Computed values

compound & symmetry & theory & result \\
\hline
RbMnW$_2$O$_8$ & C2/m, No. 12 & r²SCAN+U & electron effective mass for density of states calculations 21 mₑ; effective density of states at the conduction band edge at 300 K 2.3e+21 cm^-3; spacing of the two lowest conduction bands in the spin channel of the CBM 1.66 eV; effective mass of holes 7.1 mₑ; hole density-of-states effective mass 10 mₑ; effective density of states for holes at T = 300 K 8.1e+20 cm^-3 \\
KBrCl$_3$ & P1, No. 1 & r²SCAN+rVV10 & electron effective mass for density of states calculations 7.2 mₑ; effective density of states at the conduction band edge at 300 K 4.9e+20 cm^-3; energy distance from the lowest conduction band to the next 0.09 eV; effective mass of holes 4.2 mₑ; hole density-of-states effective mass 9.3 mₑ; effective density of states for holes at T = 300 K 7.1e+20 cm^-3 \\
Rb$_2$LaYS$_4$ & P2/m, No. 10 & r²SCAN+rVV10 & electron effective mass for density of states calculations 1.0 mₑ; effective density of states at the conduction band edge at 300 K 2.7e+19 cm^-3; energy distance from the lowest conduction band to the next 0.04 eV; effective mass of holes 1.2 mₑ; hole density-of-states effective mass 1.6 mₑ; effective density of states for holes at T = 300 K 5.3e+19 cm^-3 \\
Pb2Br3Cl & C2/m & r²SCAN+rVV10 & electron effective mass for density of states calculations 1.1 mₑ; effective density of states at the conduction band edge at 300 K 2.8e+19 cm^-3; energy distance from the lowest conduction band to the next 0.18 eV; effective mass of holes 3.5 mₑ; hole density-of-states effective mass 8.3 mₑ; effective density of states for holes at T = 300 K 6e+20 cm^-3 \\